Calculated properties

Pca2_1 Hf0.5Zr0.5O2:(Y,Gd) with 3.12% Y and 3.12% Gd on the cation sublattice and 1.56% charge-compensating V_O on the O sublattice (zero external stress, one Hf15Zr15YGdO63 SQS supercell, one domain, index 1 for the long axis and 3 for the polar axis, pointing along P relative to fluorite) was studied in LDA (remark: not checked against measurements), where its elastic stiffness constant C44 equals 86 GPa, its elastic stiffness constant C55 equals 85 GPa and its elastic stiffness constant C66 equals 121 GPa.
Pca2₁ HfO2 with 6.25% Nd on cation sites, compensated by vacancies on 1.56% of O sites (film orientation (111), biaxial strain +2%, alloy model: one Hf30Nd2O63 SQS, domain state: single, tensor axes: 1 = long axis, 3 = P direction from the fluorite reference) was studied in LDA (remark: not checked against measurements), where its elastic stiffness constant C44 equals 82 GPa, its elastic stiffness constant C55 equals 69 GPa and its elastic stiffness constant C66 equals 106 GPa.
Within r2SCAN, Pca21-phase Hf0.5Zr0.5O2 with germanium on 3.12% of its cation sites and charge-uncompensated vacancies on 1.56% of its O sites (zero external stress, one Zr16Hf15GeO63 SQS supercell, one domain, index 1 for the long axis and 3 for the polar axis, pointing along P relative to fluorite) (remark: not checked against measurements) is found to have an elastic stiffness constant C44 of 87 GPa, an elastic stiffness constant C55 of 81 GPa and an elastic stiffness constant C66 of 116 GPa.
Within PBEsol, Pca2₁ ZrO2 with 12.5% Yb on cation sites, compensated by vacancies on 3.12% of O sites (zero external stress, one Zr28Yb4O62 SQS supercell, one domain, index 1 for the long axis and 3 for the polar axis, pointing along P relative to fluorite) (remark: not checked against measurements) is found to have an elastic stiffness constant C44 of 49 GPa, an elastic stiffness constant C55 of 59 GPa and an elastic stiffness constant C66 of 90 GPa.
Pca2₁ Hf0.5Zr0.5O2 with 3.12% Ba on cation sites, compensated by vacancies on 1.56% of O sites (film orientation (001), biaxial strain -2%, alloy model: one Zr16Hf15BaO63 SQS, domain state: single, tensor axes: 1 = long axis, 3 = P direction from the fluorite reference) was studied in r2SCAN (remark: not checked against measurements), where its elastic stiffness constant C44 equals 92 GPa, its elastic stiffness constant C55 equals 93 GPa and its elastic stiffness constant C66 equals 133 GPa.
Within r2SCAN+rVV10, Pca2₁ ZrO2 with 6.25% Lu on cation sites, compensated by vacancies on 1.56% of O sites (film orientation (001), biaxial strain 0%, alloy model: one Zr30Lu2O63 SQS, domain state: single, tensor axes: 1 = long axis, 3 = P direction from the fluorite reference) (remark: not checked against measurements) is found to have an elastic stiffness constant C44 of 82 GPa, an elastic stiffness constant C55 of 79 GPa and an elastic stiffness constant C66 of 113 GPa.
Within r2SCAN+rVV10, Pca2_1 ZrO2:(Al,Sc) with 6.25% Al and 6.25% Sc on the cation sublattice and 3.12% charge-compensating V_O on the O sublattice (zero external stress, one Zr28Al2Sc2O62 SQS supercell, one domain, index 1 for the long axis and 3 for the polar axis, pointing along P relative to fluorite) (remark: not checked against measurements; a more distorted form of the stress-free polar phase is lower) is found to have an elastic stiffness constant C44 of 69 GPa, an elastic stiffness constant C55 of 54 GPa and an elastic stiffness constant C66 of 91 GPa.
Within r2SCAN, Pca2₁ Hf0.5Zr0.5O2 with 12.5% Yb on cation sites, compensated by vacancies on 3.12% of O sites (zero external stress, one Hf14Zr14Yb4O62 SQS supercell, one domain, index 1 for the long axis and 3 for the polar axis, pointing along P relative to fluorite) (remark: not checked against measurements) is found to have an elastic stiffness constant C44 of 74 GPa, an elastic stiffness constant C55 of 59 GPa and an elastic stiffness constant C66 of 98 GPa.
ZrO2:(Ca,Mo) in the polar Pca2₁ phase, on 3.12% and 3.12% of cation sites respectively (zero external stress, one Zr30CaMoO64 SQS supercell, one domain, index 1 for the long axis and 3 for the polar axis, pointing along P relative to fluorite) was studied in r2SCAN+rVV10 (remark: not checked against measurements), where its elastic stiffness constant C44 equals 83 GPa, its elastic stiffness constant C55 equals 82 GPa and its elastic stiffness constant C66 equals 119 GPa.
Within r2SCAN, polar orthorhombic (Pca21) HfO2 with Pb on 6.25% of the cation sites and compensating vacancies on 3.12% of the O sites (stress-free, one quasi-random Hf30Pb2O62 cell, single domain, axis 1 the long one and 3 along the polarization as counted from fluorite) (remark: not checked against measurements) is found to have an elastic stiffness constant C44 of 90 GPa, an elastic stiffness constant C55 of 82 GPa and an elastic stiffness constant C66 of 111 GPa.
polar orthorhombic (Pca21) ZrO2 with Al on 6.25% of the cation sites, Gd on 6.25% of the cation sites and compensating vacancies on 3.12% of the O sites (stress-free, one quasi-random Zr28Al2Gd2O62 cell, single domain, axis 1 the long one and 3 along the polarization as counted from fluorite) was studied in r2SCAN (remark: not checked against measurements; a more distorted form of the stress-free polar phase is lower), where its elastic stiffness constant C44 equals 70 GPa, its elastic stiffness constant C55 equals 46 GPa and its elastic stiffness constant C66 equals 91 GPa.
the polar Pca2₁ phase of Hf0.5Zr0.5O2 with 6.25 cat.% Gd and F on 3.12% of anion sites (zero external stress, one Hf15Zr15Gd2O62F2 SQS supercell, one domain, index 1 for the long axis and 3 for the polar axis, pointing along P relative to fluorite) was studied in HSE06 (remark: not checked against measurements), where its elastic stiffness constant C44 equals 90 GPa, its elastic stiffness constant C55 equals 80 GPa and its elastic stiffness constant C66 equals 119 GPa.
Within r2SCAN+rVV10, HfO2:(La,Ta) in the polar Pca2₁ phase, on 6.25% and 6.25% of cation sites respectively (film orientation (001), biaxial strain 0%, alloy model: one Hf28La2Ta2O64 SQS, domain state: single, tensor axes: 1 = long axis, 3 = P direction from the fluorite reference) (remark: not checked against measurements) is found to have an elastic stiffness constant C44 of 93 GPa, an elastic stiffness constant C55 of 89 GPa and an elastic stiffness constant C66 of 129 GPa.
polar orthorhombic (Pca21) HfO2 with La on 18.8% of the cation sites and compensating vacancies on 4.69% of the O sites (stress-free, one quasi-random Hf26La6O61 cell, single domain, axis 1 the long one and 3 along the polarization as counted from fluorite) was studied in LDA (remark: not checked against measurements; the polar phase is strongly distorted), where its elastic stiffness constant C44 equals 80 GPa, its elastic stiffness constant C55 equals 74 GPa and its elastic stiffness constant C66 equals 76 GPa.
Pca2₁ HfO2 with 3.12% Ba on cation sites, compensated by vacancies on 1.56% of O sites (film orientation (111), biaxial strain +2%, alloy model: one Hf31BaO63 SQS, domain state: single, tensor axes: 1 = long axis, 3 = P direction from the fluorite reference) was studied in LDA (remark: not checked against measurements), where its elastic stiffness constant C44 equals 86 GPa, its elastic stiffness constant C55 equals 78 GPa and its elastic stiffness constant C66 equals 113 GPa.
polar orthorhombic (Pca21) Hf0.5Zr0.5O2 with B on 6.25% of the cation sites and compensating vacancies on 1.56% of the O sites (stress-free, one quasi-random Hf15Zr15B2O63 cell, single domain, axis 1 the long one and 3 along the polarization as counted from fluorite) was studied in LDA (remark: not checked against measurements), where its elastic stiffness constant C44 equals 74 GPa, its elastic stiffness constant C55 equals 65 GPa and its elastic stiffness constant C66 equals 102 GPa.
Within PBEsol, polar orthorhombic (Pca21) HfO2 with Ca on 6.25% of the cation sites and compensating vacancies on 3.12% of the O sites ((111) film at +2% biaxial strain, one quasi-random Hf30Ca2O62 cell, single domain, axis 1 the long one and 3 along the polarization as counted from fluorite) (remark: not checked against measurements) is found to have an elastic stiffness constant C44 of 71 GPa, an elastic stiffness constant C55 of 54 GPa and an elastic stiffness constant C66 of 86 GPa.
polar orthorhombic (Pca21) Hf0.5Zr0.5O2 ((101) film at +3% biaxial strain, one quasi-random Hf16Zr16O64 cell, single domain, axis 1 the long one and 3 along the polarization as counted from fluorite) was studied in r2SCAN+rVV10 (remark: not checked against measurements), where its elastic stiffness constant C44 equals 77 GPa, its elastic stiffness constant C55 equals 39 GPa and its elastic stiffness constant C66 equals 99 GPa.
Within LDA, ZrO2:(Lu,Ta) in the polar Pca2₁ phase, on 3.12% and 3.12% of cation sites respectively (zero external stress, one Zr30LuTaO64 SQS supercell, one domain, index 1 for the long axis and 3 for the polar axis, pointing along P relative to fluorite) (remark: not checked against measurements) is found to have an elastic stiffness constant C44 of 87 GPa, an elastic stiffness constant C55 of 93 GPa and an elastic stiffness constant C66 of 130 GPa.
Within LDA, ZrO2:(Sr,Mo) in the polar Pca2₁ phase, on 3.12% and 3.12% of cation sites respectively (zero external stress, one Zr30SrMoO64 SQS supercell, one domain, index 1 for the long axis and 3 for the polar axis, pointing along P relative to fluorite) (remark: not checked against measurements) is found to have an elastic stiffness constant C44 of 82 GPa, an elastic stiffness constant C55 of 86 GPa and an elastic stiffness constant C66 of 122 GPa.
polar orthorhombic (Pca21) ZrO2 with Al on 3.12% of the cation sites, Gd on 3.12% of the cation sites and compensating vacancies on 1.56% of the O sites (stress-free, one quasi-random Zr30AlGdO63 cell, single domain, axis 1 the long one and 3 along the polarization as counted from fluorite) was studied in PBEsol (remark: not checked against measurements), where its elastic stiffness constant C44 equals 73 GPa, its elastic stiffness constant C55 equals 68 GPa and its elastic stiffness constant C66 equals 104 GPa.
Within r2SCAN+rVV10, ZrO2:(Sc,V) in the polar Pca2₁ phase, on 9.38% and 9.38% of cation sites respectively (zero external stress, one Zr26Sc3V3O64 SQS supercell, one domain, index 1 for the long axis and 3 for the polar axis, pointing along P relative to fluorite) (remark: not checked against measurements) is found to have an elastic stiffness constant C44 of 69 GPa, an elastic stiffness constant C55 of 44 GPa and an elastic stiffness constant C66 of 45 GPa.
the polar Pca2₁ phase of HfO2 with 6.25 cat.% Sc and F on 3.12% of anion sites (zero external stress, one Hf30Sc2O62F2 SQS supercell, one domain, index 1 for the long axis and 3 for the polar axis, pointing along P relative to fluorite) was studied in r2SCAN+rVV10 (remark: not checked against measurements), where its elastic stiffness constant C44 equals 96 GPa, its elastic stiffness constant C55 equals 97 GPa and its elastic stiffness constant C66 equals 136 GPa.
Within r2SCAN, Pca2₁ Hf0.5Zr0.5O2 with 6.25% Sc on cation sites, compensated by vacancies on 1.56% of O sites (film orientation (001), biaxial strain -2%, alloy model: one Hf15Zr15Sc2O63 SQS, domain state: single, tensor axes: 1 = long axis, 3 = P direction from the fluorite reference) (remark: not checked against measurements) is found to have an elastic stiffness constant C44 of 88 GPa, an elastic stiffness constant C55 of 93 GPa and an elastic stiffness constant C66 of 135 GPa.